First-principles data

With r²SCAN+rVV10, we obtain for the etch step (*Ge)(*Si)(*SiCl)GeCl + Cl(g) → (*Ge)(*SiCl)GeCl2 + *Si• (Cl• breaking the Ge-Si back bond, from the Ge side) on Si0.5Ge0.5(100)-(2×1), with one Cl on each dimer atom (at a site where one Ge atom starts bonded to Cl at 2.16, Si at 2.41, Si at 2.47, Ge at 2.44 Å, 1.22 nm² cell) (remark: one random arrangement of the alloy; without the halogen atom's spin-orbit coupling) a zero-point correction to the adsorption energy before reaction of 0.01 eV.